Mg2Cd [C2/c], on the lattice of Mg2Rh | r2SCAN+SOC | calculated E_gap: 0.00 eV
ZrAuHg4 [P6/mmm] | r2SCAN | calculated E_gap: 0.00 eV